Simulation summary

amorphous mixed oxide of indium, gallium and zinc in the atomic proportions 2:2:1, O atom (bonded to 1 In, 1 Ga and 2 Zn; 3.87 Å from the defect) at interstitial H (charge +1; as a hydroxyl; nearest metals Ga at 2.5 Å, Ga at 2.5 Å, In at 2.6 Å, Ga at 2.7 Å and In at 3.1 Å)
functional: r²SCAN
remark: such values missed their lab check; a learned potential made the glass
quadrupole coupling C_Q of ¹⁷O: 1.91 MHz
field-gradient asymmetry η: 0.79

C2H4 on bare CoSi2(111) terminated by a Si-Co-Si trilayer, molecular adsorption, coverage 0.91 nm⁻²
functional: r2SCAN+rVV10
remark: not checked against measurements; distant slab atoms move, so it may depend on the cell's size
adsorption energy (negative if bound): -1.31 eV

gaseous Ni(NMe2)2⁺, cation of: bis(dimethylamido)nickel
functional: ωB97M-V//ωB97X-D3(BJ)
remark: a ground state's spin is unsure; spin-contaminated
ground-state spin multiplicity: 2

the gas-phase dissociative electron attachment e⁻ + WBr4 → WBr3 + Br⁻
functional: CCSD(T)//ωB97X-D3(BJ)
remark: not checked against measurements
thermochemical threshold energy at 0 K: -0.07 eV

CH3CH2OH adsorbed on W(110)
functional: optB88-vdW//rev-vdW-DF2
remark: the same calculation in rev-vdW-DF2 missed its lab check on binding energies
harmonic free energy of adsorption at 10 Pa (200 °C): 0.20 eV
harmonic free energy of adsorption at 10 Pa (300 °C): 0.44 eV
harmonic free energy of adsorption at 10 Pa (400 °C): 0.68 eV

the reaction cyclo[CH(SiI)CHCHCHCH]* → cyclo[CH(Si)CHCHCHCH]* + I* on Sc/Si-terminated ScSi(010) (axes c < a < b)
functional: rev-vdW-DF2
remark: not checked against measurements; the program warned about an electronic state
reaction energy (each species adsorbed separately): -1.72 eV

MgO(111) pre-hydroxylated to 13.1 bridging OH/nm², with 13.1 OH/nm² subsequently displaced by Cl, removal of one surface atom as MgCl2(g), 0.92 nm² supercell
functional: RPBE//r2SCAN+rVV10
remark: not checked against measurements; a rebuilt layer, which a real surface needn't reach; an upper bound
removal energy (at the easiest site found, with any ligands taken from the surface): 1.98 eV

beryllium- and titanium-codoped wurtzite GaN, with 4.17% and 4.17% of cation sites occupied, respectively, unstressed, disorder represented by a single Ga44Be2Ti2N48 quasirandom cell
functional: r²SCAN
remark: the same calculation in r2SCAN+rVV10 missed its lab check
optical permittivity perpendicular to c: 5.48
optical permittivity along c: 5.67

exchange reaction SiCl4(g) + Al(CH3)3(g) → SiCl3CH3(g) + Al(CH3)2Cl(g)
functional: PBE0-D3(BJ)//ωB97X-D3(BJ)
remark: not checked against measurements
reaction enthalpy at 298 K: -104.9 kJ/mol

CO2 adsorbed on Rh(111) with a precoverage of 9.9 CO nm⁻², supercell area of 1.01 nm²
functional: rev-vdW-DF2
remark: this method missed its lab check on clean surfaces
adsorption energy (negative if bound): -0.25 eV
change in adsorption energy from the clean surface (positive if weaker): -0.07 eV

the reaction Al(CH3CH(CH2)CH3)2F* → Al(CH3CH(CH2)CH3)F* + CH3CH(CH2)CH3* on Al-terminated Al3Ta(110)
functional: harmonic transition-state theory on RPBE//rev-vdW-DF2
log10 of the forward rate constant in s⁻¹ (200 °C): 9.4
log10 of the forward rate constant in s⁻¹ (300 °C): 10.1
log10 of the forward rate constant in s⁻¹ (400 °C): 10.7
log10 of the backward rate constant in s⁻¹ (300 °C, per site at unit coverages): 8.9
log10 of the reaction probability per collision from the gas (300 °C): -5.1

otherwise clean GaAs(001)-β2(2×4), reaction AsH3(g) + CH3* → AsH2* + CH4(g) (exchange with a surface group; the molecule's H atom bonds to the surface group's C atom, and the rest of the molecule stays on the surface) at a surface Ga atom at the trench's edge, a neighbouring As bears H, 2.55 nm² cell
functional: transition-state theory on RPBE//r2SCAN+rVV10
remark: not checked against measurements
log10 of the rate of crossing the barrier in s⁻¹ (from the gas at 1 Torr, per free site, 400 °C): -8.5
log10 of the rate of crossing the barrier in s⁻¹ (from the gas at 1 Torr, per free site, 550 °C): -6.5
log10 of the rate of crossing the barrier in s⁻¹ (from the gas at 1 Torr, per free site, 700 °C): -5.1